With HSE06 on r²SCAN geometries, we obtain for a Ga atom (bonded to 4 O; 2.69 Å from the defect) at interstitial H (charge -1; as a hydroxyl; nearest metals Zn at 2.5 Å, Ga at 2.7 Å, In at 2.9 Å, Ga at 3.3 Å and Ga at 3.6 Å) in low-density amorphous InGaZnO4 (5.24 g/cm³) (remark: such values missed their lab check; a learned potential made the glass; metals trap two of the electrons, and in HSE06 such forms are almost never as stable as charge +1; includes a lasting rearrangement of the glass) a nuclear quadrupole coupling constant C_Q of ⁷¹Ga of 16.8 MHz.